Calculated properties

the gas-phase dissociation MoCpCl(CO)3 → MoCl(CO)3 + Cp was studied in B2GP-PLYP-D3(BJ)//ωB97X-D3(BJ) (remark: not checked against measurements), where its bond dissociation energy at 0 K equals 3.66 eV.

Within DFT-r2SCAN, wurtzite AlN with In on 8.33% of the cation sites ((0001) film at -1% biaxial strain, one quasi-random Al44In4N48 cell, lowest unconstrained path found for polarization reversal in 48 formula units) (remark: not checked against measurements) is found to have a switching barrier of 92.9 meV per formula unit.

Within HSE06 on r2SCAN geometries, an O atom (bonded to 3 In and 1 Zn at 1.97 to 2.33 Å) in amorphous multicomponent oxide with In, Ga and Zn cations in a mole ratio of 1:1:2 (quenched structure 4, no defects) (remark: such values missed their lab check; a learned potential made the glass) is found to have a quadrupole coupling C_Q of ¹⁷O of 1.89 MHz.

Within PBEsol on HSE06 geometries, interstitial Al in wurtzite AlN (space group P63mc) (charge +2, spin 1/2, about C3v symmetry, nucleus: N with 4 Al at 1.87 to 1.89 Å, 5.7 Å from the atom with the most spin, mean of 3 alike) (remark: this charge is never the stable one) is found to have a quadrupole coupling eQVzz/h of ¹⁴N of -0.15 MHz and a net spin on the atom (in its Voronoi cell) of 0.008 electrons.